Computed values

- LuLiSTe (space group R-3m): DFT (r2SCAN) softest optical mode frequency at q = 0 (negative if unstable) 56.96 cm⁻¹, average high-frequency dielectric constant 6.245, zero-frequency electronic refractive index (directional average) 2.499, birefringence Δn (n$_{e}$ − n$_{o}$) -0.023
- Ag1 Au1 Cd1 Ge1 Te4 (space group I-4): DFT (r2SCAN) softest optical mode frequency at q = 0 (negative if unstable) 15.16 cm⁻¹
- Ba2RuInO6 (space group Fm-3m), +1% biaxial strain in the (111) plane: DFT (PBEsol) (remark: not the ground state) softest optical mode frequency at q = 0 (negative if unstable) -60.90 cm⁻¹
- ordered Ga$_{0.25}$Al$_{0.75}$As (space group P3m1), in the InAl$_{3}$As$_{4}$ lattice: GFN1-xTB (tight binding) softest optical mode frequency at q = 0 (negative if unstable) 42.16 cm⁻¹
- In2Ga4PSb5 (space group P3m1): SevenNet-l3i5+D3(BJ) (machine-learned potential) softest optical mode frequency at q = 0 (negative if unstable) 21.70 cm⁻¹
- Ta$_{2}$Se (space group P4/nmm), [100] axis strained uniaxially by +1.6%: rVV10 softest optical mode frequency at q = 0 (negative if unstable) 44.17 cm⁻¹
- PbZnSe$_{2}$ (space group R3m): rVV10 softest optical mode frequency at q = 0 (negative if unstable) 33.85 cm⁻¹
- CsCdCuSe$_{2}$ (space group Cmme): DFT (PBEsol) softest optical mode frequency at q = 0 (negative if unstable) -42.38 cm⁻¹, average high-frequency dielectric constant 5.765, zero-frequency electronic refractive index (directional average) 2.401
- Pb2Zn2S3Te (space group Pm), on the lattice of Pb2Cd2S3Te: DFT (PBEsol) softest optical mode frequency at q = 0 (negative if unstable) 31.55 cm⁻¹
- BaSrCu2S2F2 (space group P4mm), +3.6% shear strain between [110] and [001]: DFT (PBEsol) softest optical mode frequency at q = 0 (negative if unstable) 65.38 cm⁻¹, average high-frequency dielectric constant 5.706, zero-frequency electronic refractive index (directional average) 2.389
- BaZn$_{2}$Sn (space group R$\bar{3}$m): DFT (PBEsol) softest optical mode frequency at q = 0 (negative if unstable) 42.58 cm⁻¹
- Ca2ZnCd3Ga2Al2 (space group C2), +2.25% shear strain between [001] and [010]: DFT (r2SCAN) softest optical mode frequency at q = 0 (negative if unstable) 53.48 cm⁻¹
- ScPtCuIn (space group F$\bar{4}$3m): HSE12 softest optical mode frequency at q = 0 (negative if unstable) 77.28 cm⁻¹
- LiClF$_{2}$ (space group P6$_{3}$/mmc): GAM softest optical mode frequency at q = 0 (negative if unstable) -59.79 cm⁻¹
- ZnP$_{2}$ (zinc diphosphide) (space group Pna2$_{1}$): DFT (r2SCAN) softest optical mode frequency at q = 0 (negative if unstable) 87.99 cm⁻¹
- Rh (space group P63/mmc): DFT (r2SCAN) softest optical mode frequency at q = 0 (negative if unstable) 91.47 cm⁻¹
- SrAlPt$_{2}$Sn (space group I$\bar{4}$m2): GAM softest optical mode frequency at q = 0 (negative if unstable) 71.46 cm⁻¹
- MgCd$_{2}$S$_{2}$Te (space group P3m1), at 3 GPa: DFT (r2SCAN) softest optical mode frequency at q = 0 (negative if unstable) 27.43 cm⁻¹
- Al$_{5}$NP$_{4}$ (space group R3m): DFT (r2SCAN) softest optical mode frequency at q = 0 (negative if unstable) 77.48 cm⁻¹
- Sc$_{2}$GeN (space group P6$_{3}$/mmc): DFT (PBEsol) softest optical mode frequency at q = 0 (negative if unstable) 90.20 cm⁻¹, basal-plane ρ$_{e}$-ph at 300 K 17.19 uOhm cm, ρ$_{ph}$(300 K) along c 104.5 uOhm cm, e-ph coupling constant 0.322, electron mean free path (EMFP) at 300 K 8.340 nm
- Mg$_{3}$Cu$_{2}$Sn (space group P4/mmm): PET-OMAD-S (machine-learned potential) softest optical mode frequency at q = 0 (negative if unstable) 50.48 cm⁻¹
- Mg4Nb2O9 (space group P63/m): DFT (PBEsol) softest optical mode frequency at q = 0 (negative if unstable) -135.3 cm⁻¹, average high-frequency dielectric constant 3.924, zero-frequency electronic refractive index (directional average) 1.981, birefringence Δn (n$_{e}$ − n$_{o}$) -0.148
- Zr$_{4}$TiVN$_{6}$ (space group P3m1): SevenNet-0 (machine-learned potential) softest optical mode frequency at q = 0 (negative if unstable) 73.51 cm⁻¹
- Cu$_{2}$MgSnS$_{2}$Se$_{2}$ (space group C2): SevenNet-l3i5 (machine-learned potential) softest optical mode frequency at q = 0 (negative if unstable) 50.16 cm⁻¹